Calculated properties

Task: estimate the PBEsol result for LaMnCoP2 in F222, #22.
Answer: density 6.759 g/cm³, mean distance to the nearest neighbour 2.372 Å, lattice constant a 5.350 Å, lattice constant b 10.82 Å, lattice constant c 16.03 Å and mean distance from the Co site to its 4 nearest neighbours 2.199 Å